First-principles data

Task: estimate the r2SCAN meta-GGA result for FeO₆RuSr (P-31m) (remark: doubtful: two programs disagree under PBEsol).
Answer: largest local spin magnetic moment μ_spin 2.464 Bohr magnetons and energy relative to the ordered P312 structure 28.53 meV/atom

Q: What does DD-RSH-CAM give for F₆MgMn (P312)?
A: The largest local spin magnetic moment μ_spin is 3.101 Bohr magnetons.

Q: What does PBE+U give for LiCoAs2O7 (C2)?
A: The largest local spin magnetic moment μ_spin is 3.120 Bohr magnetons.

Q: What does mBEEF give for Rb2PuO2Cl4 (C2/m) (+1.6% biaxial strain in the (001) plane)?
A: The largest local spin magnetic moment μ_spin is 2.101 Bohr magnetons, the strain energy is 0.621 meV/atom and the ⟨σ_∥⟩ (tension positive) is 0.365 GPa.

Q: What does LAK give for CsRb2IrO4 (I-4m2)?
A: The largest local spin magnetic moment μ_spin is 1.049 Bohr magnetons.

Task: estimate the HISS result for Fe₂O₃Pr₂Se₂ (I4/mmm) (biaxially strained by +1.5% in the (001) plane).
Answer: largest local spin magnetic moment μ_spin 3.341 Bohr magnetons

Task: estimate the PBEsol+SOC result for Al₃Fe₄Mn (P4/mmm).
Answer: largest local spin magnetic moment μ_spin 1.774 Bohr magnetons and magnitude of the largest atomic orbital magnetic moment 0.016 Bohr magnetons

Task: estimate the r2SCAN meta-GGA result for Mg₂O₈V₃ (C2/m) (+3% (001) biaxial strain, out-of-plane dimension fixed).
Answer: largest local spin magnetic moment μ_spin 0.998 Bohr magnetons, strain energy 17.73 meV/atom and ⟨σ_∥⟩ (tension positive) 8.987 GPa